Computed values

TM run on δ-AuSn (P63/mmc), +3% uniaxial strain along [1-100] finished: density of states within about 0.2 eV of the Fermi level = 0.345 states/eV per atom, mean Fermi velocity = 11.02 10⁵ m/s, energy relative to the unstrained cell = 0.232 meV/atom, uniaxial stress, positive in tension = 0.695 GPa
r²SCAN+rVV10 run on Nb3Ge (Pm-3m) finished: density of states within about 0.2 eV of the Fermi level = 1.024 states/eV per atom, mean Fermi velocity = 3.467 10⁵ m/s
optB86b-vdW run on L12 Fe3Ga (Pm-3m, no. 221) finished: density of states within about 0.2 eV of the Fermi level = 0.565 states/eV per atom, mean Fermi velocity = 2.679 10⁵ m/s, spin polarisation near the Fermi level = -10.35 %, largest spin moment on one atom = 2.315 μB; vs experimental value: Fe3Ga (Fm-3m): ordered moment 2.18 μB (for Fe, 298 K, site D)
r2SCAN run on hexagonal C3MoTiW (P-6, no. 174) finished: density of states within about 0.2 eV of the Fermi level = 0.688 states/eV per atom
r2SCAN run on orthorhombic ReRh2 (Cmcm, no. 63), at p = 7.5 GPa finished: density of states within about 0.2 eV of the Fermi level = 0.586 states/eV per atom
TM run on LuCoF6 (R-3) finished: density of states within about 0.2 eV of the Fermi level = 0.954 states/eV per atom, spin polarisation near the Fermi level = -100 %, largest spin moment on one atom = 3.176 μB
PBEsol run on monoclinic NTiW (C2/m, no. 12), in the unit cell of WMoN finished: density of states within about 0.2 eV of the Fermi level = 0.700 states/eV per atom, Drude plasma energy (mean over directions) = 3.277 eV, resistivity times mean free path, ρλ (mean over directions) = 12.80 10⁻¹⁶ Ω m²
rMS-RPBEl run on orthorhombic PdY (Cmcm, no. 63) finished: density of states within about 0.2 eV of the Fermi level = 0.675 states/eV per atom, mean Fermi velocity = 4.677 10⁵ m/s
r²SCAN+SOC run on tetragonal Ag2PbS4Sr (I-42m, no. 121), -1.5% uniaxial deformation along [100] finished: density of states within about 0.2 eV of the Fermi level = 0.546 states/eV per atom
SCAN+rVV10 run on orthorhombic AgAl2BaSi (Imm2, no. 44), in the unit cell of BaMgAl2Si finished: density of states within about 0.2 eV of the Fermi level = 0.297 states/eV per atom
r²SCAN-L run on trigonal S2Ta (P-3m1, no. 164), in the unit cell of TaSe2 finished: density of states within about 0.2 eV of the Fermi level = 0.642 states/eV per atom, mean Fermi velocity = 4.481 10⁵ m/s
PBEsol run on tetragonal BCo2In2La (P4/mmm, no. 123) finished: density of states within about 0.2 eV of the Fermi level = 0.591 states/eV per atom, spin polarisation near the Fermi level = 23.07 %, shear modulus (Hill average) = 66.81 GPa, Young's modulus (Hill average) = 168.4 GPa, elastic constant C11 = 225.9 GPa, elastic constant C12 = 60.72 GPa
WC run on orthorhombic HfMo2P4Ta (Pmm2, no. 25) finished: density of states within about 0.2 eV of the Fermi level = 0.360 states/eV per atom
HSE06 run on hexagonal LaMg2Zn3 (P6/mmm, no. 191) finished: density of states within about 0.2 eV of the Fermi level = 0.359 states/eV per atom
LDA run on monoclinic Ba2CaNbS6 (C2/m, no. 12) finished: density of states within about 0.2 eV of the Fermi level = 0.816 states/eV per atom
r²SCAN-L run on monoclinic ordered Zr0.5Ti0.5NbN (Pm, no. 6), in the unit cell of ZrTiMo2N2 finished: density of states within about 0.2 eV of the Fermi level = 0.397 states/eV per atom
HSEsol run on cubic InNiPdSn (F-43m, no. 216) finished: density of states within about 0.2 eV of the Fermi level = 0.214 states/eV per atom, mean Fermi velocity = 12.13 10⁵ m/s
r2SCAN run on tetragonal GaLiPbZn2 (I-4m2, no. 119), in the unit cell of LiZn2GaAl finished: density of states within about 0.2 eV of the Fermi level = 0.171 states/eV per atom
PBEsol run on orthorhombic CHfNZr (Pmm2, no. 25) finished: density of states within about 0.2 eV of the Fermi level = 0.406 states/eV per atom, shear modulus (Hill average) = 150.2 GPa, Young's modulus (Hill average) = 376.2 GPa, Poisson's ratio (Hill average) = 0.253, longitudinal speed of sound in a polycrystal = 6.668 km/s, transverse speed of sound in a polycrystal = 3.836 km/s
SCAN run on hexagonal Al2HfPt4Y (P-6m2, no. 187) finished: density of states within about 0.2 eV of the Fermi level = 0.524 states/eV per atom
WC run on cubic AgPt4Sr (F-43m, no. 216) finished: density of states within about 0.2 eV of the Fermi level = 0.598 states/eV per atom
HISS run on InAs (I4/m) (remark: doubtful) finished: density of states within about 0.2 eV of the Fermi level = 0.390 states/eV per atom
HSE06 run on CrAg3S4 (P-43m) finished: density of states within about 0.2 eV of the Fermi level = 0.518 states/eV per atom, spin polarisation near the Fermi level = 14.66 %, largest spin moment on one atom = 2.131 μB
r2SCAN run on rhombohedral Cu2InSb (R-3m, no. 166) finished: density of states within about 0.2 eV of the Fermi level = 0.375 states/eV per atom, mean Fermi velocity = 11.16 10⁵ m/s